1. ScMgNi [Cmcm], (001) surface, ending in half a plane of ScMgNi over ScMgNi: r²SCAN tensile surface stress τ averaged over in-plane directions 1.0 N/m
2. LaAuO3 (010) [Pbcm], terminated by LaO2 over Au: r²SCAN energy of filled surface states above the top of the valence band 0.18 eV, tensile surface stress τ averaged over in-plane directions 1.5 N/m
3. Rb2TbScTe4 [P2/m], Fe_Sc: r²SCAN+rVV10 with HSE06 band edges number of unpaired electrons in the 0 charge state 5, number of unpaired electrons in the -1 charge state 4
4. MgRh6As4 [P-6m2], (11-20) surface, ending in RhAs over Rh: r²SCAN work function φ 4.55 eV
5. Li2Pt(IO3)6 [P3], H_i: DD-RSH-CAM donor level (1+/0) above E_v 2.89 eV, donor level (1+/0) below E_c 2.01 eV
6. Gd3ScO (111) [Pm-3m], terminated by a half layer of O over Gd3Sc: r²SCAN Δz of surface O (positive away from the slab center) -1.64 Å
7. BaMg2Bi2 [P-3m1], Fe_Mg: r²SCAN+rVV10 with HSE06 band edges ZPL position for hole capture by a center of charge -1 0.87 eV, Franck-Condon shift d_FC for capture of a hole by a center of charge -1 0.15 eV, mean energy of the phonons coupled to hole capture by a centre of charge -1 18 meV, Huang–Rhys factor (lower bound) for hole capture in the -1 charge state 8.7, classical hole capture barrier from the configuration coordinate diagram (initial charge -1) 0.82 eV, luminescence band maximum for radiative capture of a hole by the defect with charge -1 0.71 eV
8. zinc-blende GaN, Sn_Ga, in the growth regime where the defect forms most readily: r²SCAN with HSE06 band edges formation energy for E_F in the middle of the band gap 1.28 eV